Calculated properties

At the rev-vdW-DF2//r2SCAN+rVV10 level, the reaction Ru(EtCp)2 → Ru(EtCp)* + EtCp* (Ru(EtCp)2 = bis(ethylcyclopentadienyl)ruthenium) on hydroxylated (-111) surface of monoclinic HfO<sub>2</sub> with terminal and bridging OH coverages of 2.3 and 2.3 nm⁻², respectively (cell footprint 1.31 nm²) (remark: not checked against measurements) shows an energy change from isolated reactants to adsorbed products, surface annealed of 1.04 eV.

At the optB88-vdW//r2SCAN+rVV10 level, the reaction [C7H5O2]* + MoO2Cl2 → Cl* + [C7H5O2]MoO2Cl at a full inhibitor layer of benzoic acid (bound by PhCOOH + NH2* → C7H5O2* + NH3; 4.3 per nm²), less one molecule per cell, on amorphous Si<sub>3</sub>N<sub>4</sub> with 4.3 NH<sub>2</sub> and 4.3 NH per 100 Å² of surface (cell footprint 1.16 nm²) (remark: not checked against measurements; its edge-sharing tetrahedra may be unusually reactive; one patch of a glass that a learned potential made; the slab has a lower form) shows a ΔE<sub>rxn</sub> (separated reactants → adsorbed products) of -0.02 eV.